{"formula": "gaseous As2H4⁻", "case": "doublet, anion of: diarsane", "xc": "ωB97X-D3(BJ)", "ZPE [eV]": 0.768, "lowest harmonic vibrational frequency [1/cm]": 36, "highest ν_harm [1/cm]": 2202}
{"formula": "HfO2 with an amorphous structure", "case": "reaction Hf-O + HF → Hf-F + H-O of one molecule with one Hf-O bond, for one 2.17 Å bond chosen as representative, with 7 O around the Hf under attack and 4 Hf around the leaving O, at 101°, 106° and 130° to the bond", "xc": "PBE0-D3(BJ) on r²SCAN+rVV10 geometries", "remark": "a learned potential made the glass; the molecule splits at another bond first; the attacked bond doesn't fully break", "calculated Eg(Γ) of the product cell [eV]": 6.16}
{"formula": "formation of cyclo[CCCH2CCCHCHCH]* and H* from cyclo[CCCH2CCHCHCHCH]* on the IrAl(110) facet with Al/Ir termination", "xc": "r²SCAN+rVV10//rev-vdW-DF2", "remark": "not checked against measurements", "reaction energy relative to isolated adsorbed species, without coadsorbate interactions [eV]": -0.66}
{"formula": "MoO2Cl2 adsorbed on bare NiSi(010), in the setting Pnma, whose b is the shortest axis", "case": "coverage 0.89 per nm², intact", "xc": "r²SCAN+rVV10", "remark": "the thin slab distorts; the surface is metastable, as it has a lower form", "adsorbate charge state from Bader charge analysis (net charge, electron gain negative) [e]": -2.33, "Δφ upon adsorption [eV]": 0.19}